First-principles data

CCSD(T)//ωB97X-D3(BJ) predicts that the gas-phase dissociative ionization e⁻ + MoCl2(OMe) → MoCl2 + OCH3⁺ (rearranged) + 2 e⁻ (remark: not checked against measurements) has a thermodynamic threshold (T = 0 K) of 11.09 eV.
PBE0-D3(BJ)//ωB97X-D3(BJ) gives the gas-phase dissociative ionization e⁻ + Et2O → CH3CH2OCH2CH2 + H⁺ + 2 e⁻ (parent molecule: diethyl ether) a thermodynamic threshold (T = 0 K) of 17.81 eV.
r2SCAN-D4//ωB97X-D3(BJ) predicts that the gas-phase electron-impact dissociative ionization IrS + e⁻ → Ir⁺ + S + 2e⁻ (remark: not checked against measurements; includes a large, rough spin-orbit shift; a ground state's spin is unsure) has a thermodynamic threshold (T = 0 K) of 13.46 eV.
ωB97M-V//ωB97X-D3(BJ) gives the gas-phase ion-pair formation e⁻ + ReO3Me → ReO2Me⁺ + O⁻ + e⁻ (remark: not checked against measurements) a thermodynamic threshold (T = 0 K) of 13.95 eV.
B2GP-PLYP-D3(BJ)//ωB97X-D3(BJ) gives the gas-phase dissociative ionization e⁻ + InCl3(NHMe2) → InCl3 + HNMe2⁺ + 2 e⁻ (remark: not checked against measurements) a thermodynamic threshold (T = 0 K) of 9.76 eV.
ωB97M-V//ωB97X-D3(BJ) gives the gas-phase dissociative electron attachment e⁻ + HfF4(NHMe2) → HfF4⁻ + HNMe2 (remark: not checked against measurements) a thermodynamic threshold (T = 0 K) of 0.84 eV.
B2GP-PLYP-D3(BJ)//ωB97X-D3(BJ) predicts that the gas-phase dissociative electron attachment e⁻ + Te(OMe) → Te + OCH3⁻ (remark: not checked against measurements) has a thermodynamic threshold (T = 0 K) of 0.62 eV.
ωB97M-V//ωB97X-D3(BJ) predicts that the dipolar dissociation (DD) channel e⁻ + C₃H₈ → [CH₃]⁻ + [C₂H₅]⁺ + e⁻ (gas phase) (parent molecule: propane) (remark: not checked against measurements) has a thermodynamic threshold (T = 0 K) of 11.71 eV.
ωB97M-V//ωB97X-D3(BJ) gives the gas-phase dissociative electron attachment e⁻ + V(NMe2) → V + NMe2⁻ (remark: not checked against measurements; a ground state's spin is unsure) a thermodynamic threshold (T = 0 K) of 2.31 eV.
CCSD(T)//ωB97X-D3(BJ) gives the reaction SF₂(g) + e⁻ → SF⁺(g) + F⁻(g) + e⁻ (remark: not checked against measurements) a thermodynamic threshold (T = 0 K) of 10.57 eV.
ωB97M-V//ωB97X-D3(BJ) predicts that the gas-phase dissociative electron attachment e⁻ + ZrCpCl → ZrCp + Cl⁻ (remark: not checked against measurements; a ground state's spin is unsure) has a thermodynamic threshold (T = 0 K) of 2.05 eV.
CCSD(T)//ωB97X-D3(BJ) predicts that the gas-phase dissociative electron attachment e⁻ + RuO2Br → RuO2⁻ + Br (remark: not checked against measurements; some of this molecule's thresholds have a large triples correction) has a thermodynamic threshold (T = 0 K) of 0.54 eV.